Simulation summary

Compound	Symmetry	Case	Theory	Remark	Result
CaZnGe	P-6m2	(0001) surface, ending in ZnGe over Ca, ZnGe and Ca	r2SCAN meta-GGA	-	work function φ 4.98 eV
Sc1.3In0.7Ge2O7	C2/m, No. 12	disordered solid solution	HSE06 hybrid DFT	The cell didn't keep the structure that is given, since the atoms of one kind of site moved 0.09 Å together, so its values are those of a distorted form	calculated E_g^SOC 5.09 eV
InGaZnO4	P2/m	N on O's site next to a vacancy of O, an ordered alloy	HSE06 hybrid DFT	N_O–v_O(+6) may not be converged; N_O(+4) may not be converged	pairing energy (isolated defects minus complex) for N_O⁴⁺ + V_O²⁺ ⇌ (N_O–V_O)⁶⁺ -1.68 eV
monoclinic Ca3ZrSi2O9	P2_1/c, No. 14	calcium on the zirconium site (Ca_Zr)	r²SCAN with HSE06 band edges	-	(-/2-) double acceptor level above the valence band 1.93 eV; (-/2-) double acceptor level below the conduction band 4.40 eV
SrCuScSe3	P21/m	Ni on Sc's site	r²SCAN with HSE06 band edges	further charges may be stable	no. of unpaired electrons for defect charge -1 2
orthorhombic Sr5Ge2P6 (110)	Pbam, No. 55	outermost layer Sr, subsurface P, Sr and GeP	r²SCAN+rVV10	-	calculated E_g(surface) 0.00 eV
La5V3O7S6	Pmmn	(001) surface, ending in S over 2 La	r2SCAN meta-GGA	-	surface energy γ 0.72 J/m^2
orthorhombic Ag2SnSe3	Imm2, No. 44	fluorine replacing selenium (F_Se), Wyckoff position 4d (0, 0.17, 0.25), growth conditions most favorable for the defect	r²SCAN+rVV10 with HSE06 band edges	-	energy of formation for net charge +1 with the electron chemical potential at the VBM 1.08 eV; energy of formation for net charge 0 with the electron chemical potential at the VBM 1.13 eV; energy of formation for net charge -1 with the electron chemical potential at the VBM 1.78 eV
orthorhombic neptunium(III) iodide	Cmcm, No. 63	-	HSE06 hybrid DFT	-	calculated band gap of the monolayer 2.79 eV
Mg2B2O5	P-1	Mg vacancy, site 2i at 0.27 0.63 0.9	r²SCAN with HSE06 band edges	further charges may be stable	no. of unpaired electrons for defect charge -1 1; no. of unpaired electrons for defect charge -2 0.00
triclinic Ba2YAlSe5	P-1, No. 2	yttrium on the aluminum site (Y_Al)	r²SCAN+rVV10 with HSE06 band edges	-	no. of unpaired electrons for defect charge +1 1; no. of unpaired electrons for defect charge 0 0.00
triclinic C22H24O16Sm2	P-1, No. 2	-	r²SCAN+rVV10	-	out-of-plane distance between a layer's outermost nuclei 12.65 Å; bulk interlayer spacing 9.27 Å; nearest atom-pair distance across the interlayer gap 1.65 Å